Simulation summary

Q: What does r2SCAN+rVV10 give for a short-circuited Pt(111)/Hf0.5Zr0.5O2(111)/Pt(111) capacitor with the film in the ferroelectric Pca2_1 phase (6 cation planes thick, ordered alloy, fcc Pt strained to fit the film, abrupt single-domain model, polarization counted from cubic fluorite, with 1/2 O added for each outermost cation at its top interface, polarized away from the top interface, at the interface that the polarization points toward) (remark: not checked against measurements; an electrode reconstructed)?
A: The d_int (last cation plane of the film to first plane of the electrode) is 2.77 angstrom, the buckling of the first electrode layer is 0.33 angstrom, the area-normalized Bader charge of the adjacent half-electrode is -1.45 e/nm², the average net Bader charge of the outermost O in the film is -1.22 e and the maximum height of the film's O atoms above its outermost cation plane is 0.86 angstrom.

Task: estimate the r2SCAN+rVV10 result for the Mo(110)/wz-Al0.67Sc0.33N(0001)/Mo(110) heterostructure under short-circuit conditions (8 cation planes thick, ordered alloy with zigzag chains of the rarer cation, bcc Mo strained to fit the film, abrupt single-domain model, with Al in place of the metal of the electrode's first plane at its top interface, polarized toward the top interface, at the interface that the polarization points toward) (remark: not checked against measurements; an electrode reconstructed).
Answer: d_int (last cation plane of the film to first plane of the electrode) 2.72 angstrom, buckling of the first electrode layer 0.12 angstrom, area-normalized Bader charge of the adjacent half-electrode -3.15 e/nm², average net Bader charge of the outermost N in the film -2.23 e and maximum height of the film's N atoms above its outermost cation plane -0.54 angstrom

Q: What does r2SCAN+rVV10 give for a (001)-oriented ferroelectric BaTiO3 film (P4mm) sandwiched between short-circuited VN(001) electrodes (16 cation planes thick, ending in TiO2 below and BaO above, rock-salt VN strained to fit the film, abrupt single-domain model, polarized toward the top interface, at the interface that the polarization points away from) (remark: not checked against measurements)?
A: The d_int (last cation plane of the film to first plane of the electrode) is 2.21 angstrom, the buckling of the first electrode layer is 0.26 angstrom, the area-normalized Bader charge of the adjacent half-electrode is 1.04 e/nm², the average net Bader charge of the outermost O in the film is -1.26 e and the maximum height of the film's O atoms above its outermost cation plane is 0.17 angstrom.